In2S2Te (space group I41md); r2SCAN; direction-averaged hole mass m_h (harmonic mean) 2.206 mₑ
tetragonal MgN4Sc2Si (space group I-42m, No. 121); RPA@r²SCAN; heat of formation -1.40 eV atom⁻¹